Calculated properties

## w-BN(10-10) surface [#186], d_slab = 13.2 Å
WC results
conduction band minimum below the vacuum level: 2.70 eV
expt.: BN (cubic, F-43m): electron affinity = -0.3 eV

## monoclinic Al4As2InP3 [#8]
PBE results
remark: doubtful
mh* (harmonic average over directions): 0.443 m₀

## α-BeCl2 [#72], Br on the Cl site (Br_Cl), 1 of 20 replaced
rVV10 results
energy of substitution: 0.55 eV

## rhombohedral HfNi2Sb2Sr [#160], neutral Ni-on-Hf antisite (Ni_Hf), 24-atom cell, chemical potentials of the pure elements
PET-OMat-S (machine-learned potential) results
formation enthalpy: 2.62 eV